DFT results

Formula  Space group  Case  Functional  Remark  Result
YPt2CdP  P4/nmm  -  PET-MAD-S 1.6 (machine-learned potential)  doubtful: it relaxed to a cell whose proportions differ from the given one's by over 8%  lowest zone-center optical phonon frequency (negative if imaginary) -40.79 1/cm
In3AsSb2  I4/mmm  ε_biax = -4.5% in the (001) plane  GGA-PBE  -  a-axis lattice constant 4.066 angstrom; c-axis lattice parameter 19.14 angstrom; ρ 6.956 g cm⁻³; average nearest-neighbor distance 2.858 angstrom; distance from indium to the closest atom in its first coordination shell 2.796 angstrom; longest In–neighbour distance in the first coordination sphere 3.421 angstrom